DFT results

1. NbReS4, two-dimensional (2D) nanosheet: r2SCAN meta-GGA conduction band minimum below the vacuum level 4.63 eV
2. Zr2As2ClBr, two-dimensional (2D) nanosheet: HSE06@PBE (remark: doubtful) conduction band minimum below the vacuum level 3.58 eV
3. InSe, two-dimensional (2D) nanosheet: DFT-LDA conduction band minimum below the vacuum level 4.52 eV
4. MgBr2, two-dimensional (2D) nanosheet: r2SCAN meta-GGA conduction band minimum below the vacuum level 2.00 eV
5. AlCl3, two-dimensional (2D) nanosheet: HSE06@PBE conduction band minimum below the vacuum level 1.97 eV
6. Bi4S3Te3, two-dimensional (2D) nanosheet, under an in-plane biaxial strain of +2.4%: HSE06 hybrid DFT conduction band minimum below the vacuum level 5.13 eV
7. WMo3O12, sheet: HSEsol (remark: doubtful) conduction band minimum below the vacuum level 8.02 eV
8. ZrPtS2Se2, two-dimensional (2D) nanosheet, under an in-plane biaxial strain of +1.6%: r2SCAN meta-GGA (remark: doubtful) conduction band minimum below the vacuum level 5.35 eV
9. GaTeCl, sheet: GGA-PBE conduction band minimum below the vacuum level 4.35 eV
10. GaS, sheet, +1.5% biaxial strain in its plane: GGA-PBE conduction band minimum below the vacuum level 4.09 eV
11. NaSbSeTe, two-dimensional (2D) nanosheet, -1.2% uniaxial strain along the shortest lattice vector: r²SCAN+D3(BJ) conduction band minimum below the vacuum level 4.27 eV
12. PbSnCl4, sheet: GGA-PBE conduction band minimum below the vacuum level 4.35 eV
13. Sb2SeTe2, two-dimensional (2D) nanosheet: DFT-LDA (remark: doubtful) conduction band minimum below the vacuum level 4.75 eV
14. SnMgO2, sheet, +1.5% uniaxial strain along a shortest lattice vector: HSEsol (remark: doubtful) conduction band minimum below the vacuum level 1.11 eV
15. HgGeTe2, two-dimensional (2D) nanosheet: RPBE (remark: doubtful) conduction band minimum below the vacuum level 4.84 eV
16. Cu2WS4, sheet: GGA-PBE conduction band minimum below the vacuum level 3.90 eV